| compound | symmetry | theory | remark | polycrystalline longitudinal sound velocity [km/s] | polycrystalline transverse sound velocity [km/s] | elastic Debye temperature θ_D [K] |
|---|---|---|---|---|---|---|
| Ag2As2Cs3K | #6 | GGA-PBEsol | - | 2.435 | 1.252 | 129.2 |
| AlGaPdRu | #216 | MACE-MPA-0 (machine-learned potential) | - | 5.600 | 2.766 | 384.8 |
| Ca2PdAu | Fm-3m | PET-OMAD-S (machine-learned potential) | - | 3.503 | 1.810 | 216.0 |
| CaInAlCl5F | P1 | GGA-PBEsol | - | 3.098 | 1.644 | 186.1 |
| CHfV | #31 | GGA-PBEsol | - | 5.621 | 3.075 | 432.2 |
| Sr2BaCaMg2P2As2 | Cm | GGA-PBEsol | - | 4.648 | 2.696 | 296.1 |
| half-Heusler LiMgSb | - | PET-OMAD-S (machine-learned potential) | - | 4.442 | 2.635 | 301.7 |
| C2NNb6O3 | #8 | GGA-PBEsol | - | 7.595 | 4.141 | 608.5 |
| cesium hexafluoroiodate(V) (CsIF6) | #166 | GGA-PBEsol | doubtful: two programs disagree under PBEsol | 1.816 | 0.880 | 106.8 |
| MnPt5 | Cmmm | GGA-PBEsol | - | 4.421 | 2.173 | 296.6 |
| AgSnTi | #216 | GGA-PBEsol | not the ground state | 4.302 | 1.934 | 236.8 |
| MgLu2O4 | Fd-3m | PET-OMat-S+D3(BJ) (machine-learned potential) | - | 5.269 | 2.822 | 395.3 |
| TiCoAl2 | P4/mmm | GGA-PBEsol | - | 7.106 | 4.039 | 559.3 |
| Ge2NbSi2Ta | #38 | GGA-PBEsol | - | 6.389 | 3.954 | 524.3 |
| Au5Y | #216 | SevenNet-0 (machine-learned potential) | - | 3.083 | 1.104 | 137.4 |
| Au2Nb | #63 | GGA-PBEsol | - | 4.223 | 1.998 | 260.7 |